{"compound": "cubic LaOH", "space_group": "F4̄3m", "system": "(110) surface plane, 9.9 Å thick layer", "method": "DFT-LDA", "ionization potential (IP) [eV]": 4.55}
{"compound": "monoclinic La₆Bi₃SbTe₂", "space_group": "C2/m", "method": "r2SCAN meta-GGA", "density of states within about 0.4 eV of the Fermi energy [states/eV per atom]": 0.399}
{"compound": "Ga4Al2P3As3", "space_group": "Pm", "system": "Sn substituting for Al (next to 2 As and 2 P), 1 in 4", "method": "r2SCAN meta-GGA", "ΔE_sub [eV]": 2.27}
{"compound": "La2AsBi", "space_group": "R-3m", "system": "(11-20) surface, 8.9 Å film", "method": "r2SCAN meta-GGA", "surface energy [J/m2]": 0.99}